DFT results

Q: What does HSE06 give for the Al_Ga× defect in Sc-Zn-Ga-Al compound ScZnGaAl (Pmmm, no. 47) (32-atom supercell, elemental reference states) (remark: doubtful: it includes the strain energy of another functional's geometry)?
A: The defect formation energy is 0.15 eV.

Q: What does MACE-MPA-0 (machine-learned potential) give for the O_i× defect in SrSn2Te3 (strontium tin telluride) (P-3m1, no. 164) (24-atom supercell, elemental reference states)?
A: The defect formation energy is -2.02 eV.

Task: estimate the HSE06 result for a neutral C vacancy (site 2 of 3) in Ta5Ti3C8 (C2/m) (32-atom cell, from the pure elements) (remark: doubtful: it includes the strain energy of another functional's geometry).
Answer: defect formation energy 0.78 eV

Q: What does BEEF-vdW give for a neutral C interstitial in Mo3Ni2N (P4132) (24-atom cell, from the pure elements) (remark: doubtful: it includes the strain energy of another functional's geometry)?
A: The defect formation energy is 2.32 eV.

Q: What does r2SCAN give for the Vac_Se× defect in Pd3Se (palladium selenide) (P1, no. 1) (32-atom simulation cell, Se-rich chemical potentials)?
A: The defect formation energy is 1.49 eV.

Task: estimate the HSE06 result for the H_i× defect in ThIrSi3 (thorium iridium silicide) (I4mm, no. 107) (25-atom supercell, elemental reference states) (remark: doubtful: it includes the strain energy of another functional's geometry).
Answer: defect formation energy 0.96 eV

Q: What does PBEsol give for the Al_i× defect in InAlPSb (P3m1, no. 156) (36-atom supercell, elemental reference states)?
A: The defect formation energy is 1.38 eV.

Task: estimate the r2SCAN result for the Vac_Ca× defect in Ca-Ga-Al compound CaGa3Al (I4mm, no. 107) (25-atom supercell, elemental reference states).
Answer: defect formation energy 2.57 eV

Q: What does AM05 give for the Vac_S× defect in LiAgAl2S4 (lithium silver aluminum sulfide) (I-42m, no. 121) (40-atom supercell, elemental reference states) (remark: doubtful: it includes the strain energy of another functional's geometry)?
A: The defect formation energy is 3.12 eV.

Q: What does PBEsol give for the Vac_P× defect (site 2 of 4) in In3Ga2P4As (Cm, no. 8) (30-atom supercell, elemental reference states) (remark: doubtful)?
A: The defect formation energy is 2.60 eV.

Q: What does MACE-MPA-0 (machine-learned potential) give for a neutral H vacancy in InHS (P-1) (24-atom cell, from the pure elements) (remark: doubtful: it includes the strain energy of another functional's geometry)?
A: The defect formation energy is 2.55 eV.

Q: What does r2SCAN give for the Li_K× defect in KLiMgO2 (potassium lithium magnesium oxide) (C2/m, no. 12) (30-atom supercell, elemental reference states)?
A: The defect formation energy is -0.02 eV.